Calculated properties

compound; space group; system; theory; result
Ru₂PtNi intermetallic; R3m; (11-20) surface plane, 6.7 Å film; SOGGA; vacuum work function 4.68 eV
Hf₂Zr₃Se₄Te₆; Cm; two-dimensional (2D) nanosheet, 1 layer; vdW-DF3-opt2; density of states within about 0.2 eV of the Fermi energy 0.208 states/eV per atom
Ti₄Rh₃ intermetallic; R-3; neutral Rh antisite on the Ti site (Rh_Ti) (next to 7 Rh and 1 Ti), 28-atom cell, Rh-rich; DFT-PBEsol; E_f -0.98 eV
Sc4AgZn; P4/mmm; (110) surface, 9.2 Å film; DFT (LDA); vacuum work function 3.43 eV
Zr2NiSi2; C2/m; Ge substituting for Si (4-fold site), 1 in 12; r2SCAN+rVV10; density of states within about 0.4 eV of the Fermi energy 0.508 states/eV per atom
Ta₆Mo₃W₂Co intermetallic; Immm; -; PET-OMat-S (machine-learned potential); bulk modulus B_0 223 GPa
Pb₂MgCdSn₂Se₆; C2; -; DFT (r2SCAN); effective mass of electrons 0.27 m_0
Ca4GaP; P4/mmm; neutral Ga-on-P antisite, 24-atom cell, from the pure elements; DFT (r2SCAN); E_f 2.86 eV